Calculated properties

| formula | system | functional | remark | result |
|---|---|---|---|---|
| clean molybdenum (110) surface | ordered monolayer of the phosphonic acid C8H19O3P (R-PO(OH)2 → RPO3* + H2, R = octyl), molecules packed at 3.58 per nm², 1 to a cell | optB88-vdW on rev-vdW-DF2 geometries | not checked against measurements | reaction energy per molecule (from the uncoated surface and the gas, negative if favourable) -4.29 eV |
| clean cobalt (0001) surface | ordered monolayer of the phosphonic acid C12H27O3P (R-PO(OH)2 → RPO3H* + ½ H2, R = dodecyl), molecules packed at 4.76 per nm², 1 to a cell | r²SCAN+rVV10 on rev-vdW-DF2 geometries | not checked against measurements | reaction energy per molecule (from the uncoated surface and the gas, negative if favourable) -2.71 eV; work function of the uncoated surface 5.12 eV |
| clean copper (111) surface | ordered monolayer of the phosphonic acid C4H11O3P (R-PO(OH)2 → RPO3* + H2, R = butyl), molecules packed at 4.55 per nm², 1 to a cell | BEEF-vdW on rev-vdW-DF2 geometries | not checked against measurements | reaction energy per molecule (from the uncoated surface and the gas, negative if favourable) -0.45 eV; work function of the uncoated surface 4.98 eV |
| bare Ru(0001) | ordered monolayer of the alkyne C6H10 (R-C≡CH → RCC* + ½ H2, R = butyl), 5.29 molecules per nm², 1 per cell | BEEF-vdW on rev-vdW-DF2 geometries | not checked against measurements | reaction energy per molecule (from the uncoated surface and the gas, negative if favourable) -2.14 eV; work function of the uncoated surface 5.23 eV |
| bare W(110) | ordered monolayer of the thiol C11H24OS (R-SH → RS* + ½ H2, R = 11-hydroxyundecyl), 4.04 molecules per nm², 2 per cell | optB88-vdW on rev-vdW-DF2 geometries | not checked against measurements | reaction energy per molecule (from the uncoated surface and the gas, negative if favourable) -3.63 eV |
| adsorbate-free α-Al2O3(0001) | ordered monolayer of the phosphonic acid C8H19O3P (R-PO(OH)2 → RPO3H* + H*, R = octyl, H* on a surface anion), molecules packed at 2.56 per nm², 1 to a cell | BEEF-vdW on rev-vdW-DF2 geometries | not checked against measurements; protons moved, so the layer isn't quite the equation's product; includes a rearrangement of the surface | reaction energy per molecule (from the uncoated surface and the gas, negative if favourable) -4.48 eV |
| (001) face of bare monoclinic HfO2 | ordered monolayer of the phosphonic acid C12H11O3P (R-PO(OH)2 → RPO3H* + H*, R = biphenyl-4-yl, H* on a surface anion), molecules packed at 2.53 per nm², 2 to a cell | optB88-vdW on rev-vdW-DF2 geometries | not checked against measurements; protons moved, so the layer isn't quite the equation's product; includes a rearrangement of the surface | reaction energy per molecule (from the uncoated surface and the gas, negative if favourable) -4.62 eV |
| TiO2(101) (anatase, clean surface) | ordered monolayer of the sulfonic acid C6H6O3S (R-SO3H → RSO3* + H*, R = phenyl, H* on a surface anion), molecules packed at 2.58 per nm², 1 to a cell | optB88-vdW on rev-vdW-DF2 geometries | not checked against measurements | reaction energy per molecule (from the uncoated surface and the gas, negative if favourable) -2.23 eV |
| bare Cu2O(111) | ordered monolayer of the carboxylic acid C13H10O2 (R-COOH → RCOO* + H*, R = biphenyl-4-yl, H* on a surface anion), 3.23 molecules per nm², 1 per cell | BEEF-vdW on rev-vdW-DF2 geometries | not checked against measurements; a non-stoichiometric surface may be more stable; protons moved, so the layer isn't quite the equation's product; includes a rearrangement of the surface | reaction energy per molecule (from the uncoated surface and the gas, negative if favourable) -1.78 eV |
| hydroxylated α-cristobalite SiO2(101) with 4.9 OH/nm² as single silanols | ordered monolayer of the silanetriol C12H12O3Si (O-H* + R-Si(OH)3 → O-Si(OH)2R* + H2O, R = biphenyl-4-yl), molecules packed at 2.45 per nm², 1 to a cell | r²SCAN+rVV10 on rev-vdW-DF2 geometries | not checked against measurements; the silanes aren't cross-linked | reaction energy per molecule (from the uncoated surface and the gas, negative if favourable) -1.44 eV |